DFT results

Q: What does PBEsol on HSE06 geometries give for the point defect Mn_{Ti} in tetragonal SrTiO₃ in #140 (charge 0, spin 3/2, about C1 symmetry, nucleus: Mn with 6 O at 1.86 to 1.96 Å, part of the defect and with the most spin) (remark: transition-metal guests' couplings missed their lab check; some of the distortion may be the host's own; its structure isn't quite that of the measured centre; the orbital term is left out, and may be large)?
A: The isotropic hyperfine constant a of ⁵⁵Mn is -117 MHz and the ⁵⁵Mn anisotropic hyperfine coupling b (A∥ = a + 2b) is 0.87 MHz.

Task: estimate the PBEsol on HSE06 geometries result for Be on Ga's site next to Mn on Ga's site in wurtzite GaN in P63mc (charge -1, spin 2, about Cs symmetry, nucleus: Mn with 4 N at 1.92 to 2.04 Å, part of the defect and with the most spin) (remark: transition-metal guests' couplings missed their lab check; the orbital term is left out, and may be large).
Answer: isotropic hyperfine constant a of ⁵⁵Mn -83.2 MHz and ⁵⁵Mn anisotropic hyperfine coupling b (A∥ = a + 2b) -22.6 MHz